Calculated properties

| Crystal | System | Theory | Remark | Result |
|---|---|---|---|---|
| interstitial O in amorphous In-Ga oxide (In:Ga = 2:1) | at a site where it rests at charge 0 as a peroxide ion, with O bonded to Ga at 1.88 Å, In at 2.39 Å, and O bonded to Ga at 1.90 Å, In at 2.23 Å, Fermi level at the conduction band minimum, against ½O2 | HISS | a learned potential made the glass; not checked against measurements, and a related check on crystals missed; one site in one model | energy of formation for charge state 0 0.79 eV; energy of formation for charge state -2 -1.69 eV |
| oxygen vacancy (V_O) close to the interface between amorphous SiO2 and amorphous InGaZnO4 (model 2) | 1.8 Å from interface 2 in a-SiO2, coordinated by 1 In and 1 Si, E_F at the a-InGaZnO4 VBM, chemical potential referenced to O2 molecules | HISS | one site in one model; not converged with the cell's size; not checked against measurements | formation energy for a defect charge of +2 -1.92 eV |
| extra O atom at an interstitial site near the SiO2/Si3N4 interface | 5.5 Å into the amorphous SiO2 from interface 1, bonded to 2 Si at charge 0, bonded to 2 Si at charge -2, Fermi level at the VBM of amorphous Si3N4, against O2 molecules | r2SCAN | one site in one model; not converged with the cell's size; its depth differs with its charge; not checked against measurements | formation energy for a defect charge of -2 2.89 eV |
| P(ads) on Ru(10-15) | - | rev-vdW-DF2 | this method missed its lab check | formation energy relative to PH3(g) and H2(g) -2.98 eV |